{"formula": "WSTe", "sg": "R3m", "case": "at 1.5 GPa", "xc": "rev-vdW-DF2", "cell volume per atom [Å³ per atom]": 20.8}
{"formula": "VSb₄", "sg": "C2/c", "xc": "DFT (LDA)", "remark": "doubtful", "cell volume per atom [Å³ per atom]": 25.4}